[HSE06 hybrid DFT] F8Mn3Zn (C222): computed smallest direct gap = 4.65 eV
[HSE06 hybrid DFT] Au2CaSiTe4 (I222): computed smallest direct gap = 1.04 eV, computed band gap with SOC = 1.01 eV, computed Eg^dir (with SOC) = 1.02 eV